First-principles data

Q: What does r²SCAN give for La6SbBi3As2 [C2] (remark: doubtful: it includes the strain energy of another functional's geometry)?
A: The energy of mixing from La6SbBi5 and La6SbAs5 in the C2/m structure is 25.39 meV/atom.